Computed values

With RPBE, we obtain for Al self-diffusion along the Σ19 (331)[1-10] symmetric tilt grain boundary in fcc Al (remark: the same calculation in r2SCAN missed its lab check) an energy of formation of an Al vacancy of 0.51 eV and a formation energy E_f of the Al self-interstitial defect of 0.37 eV.